isotropic Eliashberg theory in r²SCAN run on Ti3Mo4C7 [R-3m] finished: superconducting critical temperature T_c (isotropic Migdal–Eliashberg, r2SCAN) = 0.0 K